We ran HSE on the Ge(Si)–Ge(Si) complex in α-quartz SiO2 (remark: Ge_Si–Ge_Si(-2) has rearranged away from the named sites; some electrons of Ge_Si–Ge_Si(-2) may be the host's own; the host may rearrange around Ge_Si–Ge_Si(-2)) and found that its transition level above valence band (0/-2) is 7.01 eV and its transition level below conduction band (0/-2) is 0.77 eV.

When Cl(O) in VO(PO4) [P4/n] (on the 2c site with fractional coordinates (0.25, 0.25, 0.75)) is calculated with r²SCAN+rVV10 with HSE06 band edges (remark: further charges may be stable), the transition level above valence band (+1/0) is 1.56 eV and the transition level below conduction band (+1/0) is 1.54 eV.

When Na vacancy in Na2BeB2O5 [C2/c] is calculated with DD-RSH-CAM (remark: further charges may be stable), the transition level above valence band (0/-1) is 2.89 eV and the transition level below conduction band (0/-1) is 6.75 eV.

When the C(Al)–Vac(Al) complex in sapphire (Al2O3) is calculated with r²SCAN (remark: C_Al–v_Al(-3) may not be converged), the transition level above valence band (-2/-3) is 5.27 eV.

When the Vac(P)–H(i) complex in 3C-GaP is calculated with HSE (remark: v_P–H_i can rearrange into a lower defect), the transition level above valence band (+2/0) is 0.83 eV, the transition level below conduction band (+2/0) is 1.40 eV, the transition level above valence band (0/-1) is 1.61 eV and the transition level below conduction band (0/-1) is 0.63 eV.

When Sr on Rb's site in RbH2PO3 [P21/c] (site 4e at 0.05 0.02 0.23) is calculated with DD-RSH-CAM, the transition level above valence band (+1/-1) is 8.27 eV and the transition level below conduction band (+1/-1) is 2.93 eV.

We ran r²SCAN+rVV10 with HSE06 band edges on Sb(Ge) in CdIn2GeAs4 [I-42m] and found that its transition level above valence band (+1/0) is 0.46 eV and its transition level below conduction band (+1/0) is 0.00 eV.

We ran r²SCAN with HSE06 band edges on Al on Ge's site in Hg2Ge2AsP3 [C2] and found that its transition level above valence band (0/-1) is 0.01 eV and its transition level below conduction band (0/-1) is 0.48 eV.

When Vac(Al) in ordered CuAlSe0.5S1.5 [C2] is calculated with r²SCAN with HSE06 band edges (remark: further charges may be stable), the transition level above valence band (-2/-3) is 2.00 eV and the transition level below conduction band (-2/-3) is 0.85 eV.

We ran r²SCAN on the Bi(Si)–Sb(Si) complex in diamond cubic Si [Fd-3m] and found that its transition level above valence band (+2/+1) is 0.46 eV and its transition level above valence band (+1/0) is 0.68 eV.

When F(i) in K2GeF6 [P-3m1] is calculated with r²SCAN with HSE06 band edges, the transition level above valence band (+1/0) is 1.48 eV, the transition level below conduction band (+1/0) is 7.26 eV, the transition level above valence band (0/-1) is 4.21 eV and the transition level below conduction band (0/-1) is 4.54 eV.

We ran HSE on F on O's site in BiVO4 [Pbcn] (site 8d at 0.15 0.31 0.04) and found that its transition level above valence band (+1/0) is 2.17 eV and its transition level below conduction band (+1/0) is 1.56 eV.

When N on S's site in Ba6Te3SeS2 [C2/m] is calculated with r²SCAN+rVV10 with HSE06 band edges, the transition level above valence band (0/-1) is 1.28 eV and the transition level below conduction band (0/-1) is 1.07 eV.

When Vac(Bi) in rubidium bismuth telluride RbBi5Te8 [C2/m] (Wyckoff position 4i (0.2, 0, 0.85)) is calculated with r²SCAN+rVV10 with HSE06 band edges (remark: further charges may be stable), the transition level above valence band (+3/+1) is 0.15 eV, the transition level below conduction band (+3/+1) is 1.03 eV, the transition level above valence band (+1/-1) is 0.45 eV, the transition level below conduction band (+1/-1) is 0.73 eV, the transition level above valence band (-1/-3) is 0.49 eV and the transition level below conduction band (-1/-3) is 0.69 eV.

We ran HSE on Vac(Si) in CaMg3SiN4 [I41/a] and found that its transition level above valence band (+1/-1) is 2.15 eV, its transition level below conduction band (+1/-1) is 1.56 eV, its transition level above valence band (-1/-2) is 2.19 eV, its transition level below conduction band (-1/-2) is 1.52 eV, its transition level above valence band (-2/-3) is 2.24 eV and its transition level below conduction band (-2/-3) is 1.46 eV.

We ran r²SCAN with HSE06 band edges on Be(B) in SrB2O4 [Pbcn] and found that its transition level above valence band (+1/0) is 0.24 eV, its transition level below conduction band (+1/0) is 6.59 eV, its transition level above valence band (0/-1) is 1.76 eV and its transition level below conduction band (0/-1) is 5.07 eV.

When Si(Ga) in gallium aluminum antimonide Ga2AlSb3 [I-4m2] is calculated with r²SCAN+rVV10 with HSE06 band edges, the transition level above valence band (+1/0) is 1.09 eV and the transition level below conduction band (+1/0) is 0.09 eV.

When the Ga(Hf)–W(Hf) complex in ordered Hf0.5Zr0.5O2 [Pc] (ordered alloy structure) is calculated with HSE (remark: a level of Ga_Hf–W_Hf may be missing), the transition level above valence band (+2/+1) is 0.55 eV, the transition level below conduction band (+2/+1) is 5.03 eV, the transition level above valence band (+1/0) is 3.33 eV, the transition level below conduction band (+1/0) is 2.26 eV, the transition level above valence band (0/-1) is 3.80 eV and the transition level below conduction band (0/-1) is 1.78 eV.

We ran DD-RSH-CAM on Li(Hg) in HgGa4Sb4Te [R3m] and found that its transition level above valence band (0/-1) is 0.02 eV and its transition level below conduction band (0/-1) is 0.66 eV.

When F(Se) in BaLaAuSeS2 [Cmcm] is calculated with r²SCAN+rVV10 with HSE06 band edges, the transition level above valence band (+1/-1) is 1.35 eV and the transition level below conduction band (+1/-1) is 1.08 eV.

When Mg on Cu's site in Cu2CdGeSe2S2 [Fmm2] is calculated with r²SCAN with HSE06 band edges, the transition level above valence band (+1/0) is 1.21 eV and the transition level below conduction band (+1/0) is 0.01 eV.

We ran HSE on As(i) in strontium magnesium arsenide SrMg2As2 [P-3m1] (remark: further charges may be stable) and found that its transition level above valence band (0/-1) is 1.07 eV and its transition level below conduction band (0/-1) is 0.88 eV.

When F on Se's site in Zn4Te3Se [P-43m] is calculated with HSE, the transition level above valence band (+1/-1) is 1.55 eV and the transition level below conduction band (+1/-1) is 0.54 eV.

When Sn on Hf's site next to Sn on Hf's site in monoclinic HfO2 [P21/c] is calculated with r²SCAN, the transition level above valence band (0/-2) is 3.74 eV.

When the La(Zr)–Ta(Zr) complex in m-ZrO2 is calculated with HSE, the transition level above valence band (+1/0) is 0.58 eV, the transition level below conduction band (+1/0) is 4.63 eV, the transition level above valence band (0/-1) is 4.72 eV and the transition level below conduction band (0/-1) is 0.49 eV.

When H(i) in 2H delafossite YCuO2 is calculated with r²SCAN with HSE06 band edges, the transition level above valence band (+1/0) is 1.30 eV, the transition level below conduction band (+1/0) is 2.64 eV, the transition level above valence band (0/-1) is 2.20 eV and the transition level below conduction band (0/-1) is 1.75 eV.

We ran HSE on Hf(i) in CdI2-type HfS2 (remark: further charges may be stable) and found that its transition level above valence band (+1/0) is 1.83 eV and its transition level below conduction band (+1/0) is 0.02 eV.

When As(i) in ordered In0.5Al0.5As [R3m] is calculated with r²SCAN+rVV10 with HSE06 band edges, the transition level above valence band (0/-1) is 0.72 eV and the transition level below conduction band (0/-1) is 0.67 eV.

When Vac(S) in Sr3B2S6 [C2/c] (Wyckoff site 8f, x = 0.07, y = 0.2, z = 0.93) is calculated with HSE, the transition level above valence band (+2/+1) is 1.69 eV, the transition level below conduction band (+2/+1) is 1.61 eV, the transition level above valence band (+1/0) is 1.95 eV, the transition level below conduction band (+1/0) is 1.35 eV, the transition level above valence band (0/-1) is 3.23 eV and the transition level below conduction band (0/-1) is 0.07 eV.

When Sb(Se) in YSbSe3 [P21/m] (Wyckoff position 2e at (0.42, 0.25, 0.34)) is calculated with r²SCAN+rVV10 with HSE06 band edges, the transition level above valence band (0/-1) is 0.43 eV and the transition level below conduction band (0/-1) is 0.90 eV.

When C(O) in CaSe2O5 [Pbca] (on the 8c site with fractional coordinates (0.21, 0.21, 0.01)) is calculated with DD-RSH-CAM (remark: further charges may be stable), the transition level above valence band (+1/0) is 2.86 eV, the transition level below conduction band (+1/0) is 3.72 eV, the transition level above valence band (0/-1) is 3.94 eV, the transition level below conduction band (0/-1) is 2.65 eV, the transition level above valence band (-1/-2) is 4.56 eV and the transition level below conduction band (-1/-2) is 2.03 eV.

We ran r²SCAN with HSE06 band edges on S(O) in α-PbO2-type SnO2 (remark: further charges may be stable) and found that its transition level above valence band (+4/+2) is 1.24 eV, its transition level below conduction band (+4/+2) is 1.89 eV, its transition level above valence band (+2/0) is 1.94 eV and its transition level below conduction band (+2/0) is 1.19 eV.